Simulation summary

| formula | space group | system | method | remark | formation energy [eV per atom] |
|---|---|---|---|---|---|
| orthorhombic U-Au-Al compound UAu2Al2 | Cmme | - | rVV10 | not the ground state; doubtful: it includes the strain energy of another functional's geometry | -0.35 |
| rhombohedral Y-Pd-Al compound Y3Pd2Al7 | R-3m | - | r²SCAN | - | -0.76 |
| tetragonal CdCuSi2P4 | I-4 | - | LDA | - | -0.14 |
| rhombohedral ordered InSe0.875S0.125 | R3m | - | r²SCAN+D3(BJ) | - | -0.67 |
| rhombohedral Lu2PbCl2 (lutetium lead chloride) | R-3m | two-dimensional (2D) nanosheet, 1 layer | r²SCAN+rVV10 | - | -1.51 |
| Ti6InGaSe | F-43m | - | TM | - | -0.34 |
| orthorhombic Mn8GaGe3 (manganese gallium germanide) | Amm2 | - | SevenNet-l3i5 (machine-learned potential) | doubtful: it relaxed to a cell whose proportions differ from the given one's by over 8% | -0.10 |
| monoclinic SnGeS2Se2 | P21/m | - | rev-vdW-DF2 | doubtful: it includes the strain energy of another functional's geometry | -0.26 |